Calculated properties

r²SCAN run on rhombohedral lanthanum aluminum oxide, Ca-N pair (CaLa–NO) (remark: the host may rearrange around Ca_La–N_O(+1); the host may rearrange around Ca_La–N_O(0)) finished: metastable transition level above valence band (+1/0) = 0.83 eV
r²SCAN run on θ-aluminium oxide, Si-vacancy pair (SiAl–VO) (remark: Si_Al–v_O(+3) is lower with its parts further apart) finished: metastable transition level above valence band (+3/+2) = 2.10 eV
HSE06 run on beta-gallia (C2/m), vacancy-vacancy pair (VO–VO) (remark: v_O–v_O(+4) is lower with its parts further apart) finished: metastable transition level above valence band (+4/+3) = 2.54 eV, metastable transition level below conduction band (+4/+3) = 1.66 eV
r²SCAN run on monoclinic zirconium oxide, Cl-Sr pair (ClO–SrZr) (remark: Cl_O–Sr_Zr(+1) is lower with its parts further apart) finished: metastable transition level above valence band (+1/0) = 0.43 eV